First-principles data

PBEsol molecular dynamics gives one impact of a neutral 25 eV N atom on one-layer-thick 2D MoS₂ (incident along the normal, on a line that passes 1.44 Å from S at the top and 1.89 Å from S at the top, slab at 0 K) (remark: not checked against measurements; one trajectory, not a mean) a kinetic energy of the transmitted N of 20.54 eV and a share of its energy that the transmitted N keeps of 82.2 %.